Computed values

a-HfO2 between two TaN(001) contacts, model's 7 Ta atoms bonded to five N, one O and one Ta in the electrode in a stack | PBEsol on r²SCAN geometries (remark: atoms' shifts narrowly missed their lab check; one small model of the interface) | mean Ta 4f binding energy minus its electrode-interior mean in the initial-state picture -0.08 eV | minimum Ta 4f initial-state CLS with respect to the average line position in the electrode interior -0.14 eV | maximum initial-state ΔEB(Ta 4f) relative to the mean EB inside the electrode -0.03 eV